Calculated properties

[HSE06 hybrid DFT] HfZr3VN5 (space group No. 107), (110) surface, 6.7 Å slab (remark: not the ground state): magnetic moment per atom = 0.17 Bohr magnetons per atom
[PBEsol+U] Ag2FeSnS4 (space group No. 42): maximum site-projected spin moment = 3.565 μB
[DFT-LDA] SrMg2Rh (space group No. 63), (001) surface, 8.0 Å slab (remark: doubtful: it includes the strain energy of another functional's geometry): surface energy per unit area = 0.85 J/m²
[r2SCAN+SOC] Rb2NbBr4I2 (space group No. 139), neutral I vacancy, supercell size: 36 atoms (remark: doubtful: a missing or small moment may come from starting with too little spin, or none): electronic density of states near the Fermi level (within about 0.4 eV) = 0.788 states/eV per atom
[HSE06 hybrid DFT] BaSr2RhO5 (space group No. 71), (010) surface, 11.9 Å slab: electronic density of states near the Fermi level (within about 0.2 eV) = 0.059 states/eV per atom, spin polarization near EF = -100 %, maximum site-projected spin moment = 0.788 μB
[r2SCAN meta-GGA] TiNiSi (space group No. 189), (10-10) surface, 20.9 Å slab: electronic density of states near the Fermi level (within about 0.2 eV) = 0.648 states/eV per atom
[AM05] LiGaSi2O6 (space group No. 15), Si-site Ge, substitution level 1/8 (remark: doubtful: it includes the strain energy of another functional's geometry): substitution energy = 3.92 eV
[HISS] Ba4CaAg (space group No. 123), (110) surface, 5.8 Å slab (remark: doubtful: it includes the strain energy of another functional's geometry): surface energy per unit area = 0.30 J/m²
[MACE-MPA-0 (machine-learned potential)] YAu2In (space group No. 194): Voigt–Reuss–Hill shear modulus = 36.69 GPa, E_VRH = 97.06 GPa, elastic constant C11 = 146.0 GPa, elastic constant C12 = 76.99 GPa, elastic constant C13 = 61.75 GPa, elastic constant C33 = 132.0 GPa
[rev-vdW-DF2] TaSe2H (space group No. 160), neutral H vacancy, pure-element reservoirs, 28-atom supercell: formation enthalpy = 0.52 eV
[HSE06 hybrid DFT] Be2ZnTe3 (space group No. 9), neutral Be on the Zn site, pure-element reservoirs, 36-atom supercell (remark: doubtful: it includes the strain energy of another functional's geometry): formation enthalpy = 0.31 eV
[HSE06 hybrid DFT] ordered ZnSe0.25S0.75 (space group No. 8): calculated energy gap = 3.12 eV
[vdW-DF2] YIr4Ga6, (001) film, about 9 Å thick (on the ordered crystal's own axes), with Cd for the outermost Ga: workfunction = 3.94 eV
[r2SCAN meta-GGA] CaY2Pd (space group No. 123): volume = 29.6 Å^3/atom
[HSE06 hybrid DFT] VW2 (space group I4/mmm), Ti substituting for V, 1 in 9: substitution energy = 0.54 eV
[r2SCAN+D3(BJ)] Zr2NbAg (space group No. 123), (110) surface, 7.2 Å slab: electronic density of states near the Fermi level (within about 0.2 eV) = 1.394 states/eV per atom
[DFT (PBEsol)] Ga2GeTe (space group No. 122) (remark: doubtful: the gap is so narrow that the bands may be inverted): electron band mass = 0.02 m_e
[HSE06 hybrid DFT] KNaZnO2 (space group No. 15), (010) surface, 9.6 Å slab: calculated smallest direct gap = 2.450 eV
[DFT (PBEsol)] Pd2Sn (space group No. 189), neutral Pd vacancy (12-fold site), supercell size: 27 atoms: electronic density of states near the Fermi level (within about 0.4 eV) = 0.320 states/eV per atom
[mBEEF] Nb2AlC MAX phase (space group P63/mmc), Lu substituting for Nb, 1 in 16 (remark: doubtful: it includes the strain energy of another functional's geometry): substitution energy = 0.48 eV
[mTASK] ilmenite nickel titanate, Ti-site Au, substitution level 1/8 (remark: doubtful: the run may have ended in a false, metastable or unconverged electronic or spin state): total spin magnetic moment of the cell = 17 μB
[LDA+U] Ca2VO4 (space group No. 55), (010) surface, 4.6 Å slab: maximum site-projected spin moment = 1.036 μB
[PET-OMAD-S (machine-learned potential)] Ca8Bi5S (space group No. 82), Bi-site In (site 1 of 2), substitution level 1/10: substitution energy = 1.61 eV
[OFR2] Y3As2Bi (space group P-3m1): electronic density of states near the Fermi level (within about 0.2 eV) = 0.177 states/eV per atom